Simulation summary

formula	case	method	remark	defect level (+3/+1) above EV of a-InGa3Zn2O8 [eV]
V_O with added N near the a-HfO2/a-InGa3Zn2O8 interface	1.4 angstroms inside the InGa3Zn2O8 (amorphous) from interface 1	HSE06	one site in one model; the glass itself may hold the carrier; the defect moves or rebonds away from this site; a nearby site is lower; a lower state of another sort isn't counted; includes a wider rearrangement of the stack; an unsure charge correction; this method missed its lab check	2.62